Calculations on hexagonal FeInO<sub>3</sub> with r2SCAN yield a bulk modulus B of 187 GPa.

Calculations on CaRh (space group No. 221) with r2SCAN yield a bulk modulus B of 77 GPa.

Calculations on HgSb<sub>2</sub> (space group No. 164) with r2SCAN+rVV10 yield a bulk modulus B of 33 GPa.

Calculations on BaZn<sub>2</sub>O<sub>3</sub> (space group No. 71) with r2SCAN+rVV10 yield a bulk modulus B of 133 GPa.

Calculations on Co2FeSi (space group Fm-3m) with r2SCAN yield a bulk modulus B of 227 GPa.

With r2SCAN, we obtain for ZrFe<sub>6</sub>Ge<sub>4</sub> (space group No. 166) a bulk modulus B of 148 GPa.

With r2SCAN+D4, we obtain for 1T-platinum(IV) sulfide a bulk modulus B of 47 GPa.

With r2SCAN, we obtain for CaRu<sub>2</sub>Al<sub>2</sub>B (space group No. 123) a bulk modulus B of 130 GPa.

With r2SCAN, we obtain for AuPb4 (space group Ccce) a bulk modulus B of 46 GPa.

Calculations on VNiGa (space group No. 99) with r2SCAN yield a bulk modulus B of 171 GPa.

With r2SCAN+rVV10, we obtain for NiSO<sub>4</sub> (nickel sulphate) (space group No. 63) a bulk modulus B of 101 GPa.

With r2SCAN, we obtain for Mo<sub>16</sub>Ni<sub>31</sub>Rh (space group No. 42) a bulk modulus B of 257 GPa.

With r2SCAN+rVV10, we obtain for Fe<sub>2</sub>(C<sub>2</sub>H<sub>10</sub>N<sub>2</sub>)(SO<sub>4</sub>)<sub>2</sub>F<sub>2</sub>·2H<sub>2</sub>O (space group No. 2) a bulk modulus B of 40 GPa.

With r2SCAN, we obtain for Sc<sub>4</sub>N<sub>3</sub> (space group No. 12) a bulk modulus B of 158 GPa.

With r2SCAN, we obtain for CaCu5-type GdFe<sub>5</sub> (space group No. 191) a bulk modulus B of 118 GPa.

With r2SCAN, we obtain for HfNb<sub>7</sub>Si<sub>8</sub>O<sub>32</sub> (space group No. 121) a bulk modulus B of 220 GPa.